r2SCAN meta-GGA run on MgCdSn2As4 in I-4, no. 82, Au_Cd center, substitution level 1/8 finished: lattice parameter a = 6.108 Å, c-axis lattice parameter = 11.96 Å, average nearest-neighbor distance at the 4-coordinate dopant site = 2.548 Å, relative change in mean atomic volume = -0.380 %
SCAN+rVV10 run on MgY2Sc in P4mm, no. 99, (110) facet, 12.4-Å-thick slab finished: WF = 3.28 eV